* PtSeS (F-43m): HSE theoretical energy band gap 1.64 eV
* radium carbonate (R3m): HSE theoretical energy band gap 5.90 eV
* HfNF (Pbcm): HSE theoretical energy band gap 3.16 eV
* double perovskite Ca2ZnWO6: DD-r2SCANH with spin-orbit coupling theoretical energy band gap 5.34 eV
* K2TeSe2 (Immm): HSE theoretical energy band gap 1.16 eV
* Hf2CN (R-3m): GGA-PBEsol theoretical energy band gap 0.00 eV
* CaHf(BO3)2 (R-3): HSE theoretical energy band gap 6.98 eV
* BiSbO3 (C2): r2SCAN+rVV10 theoretical energy band gap 2.32 eV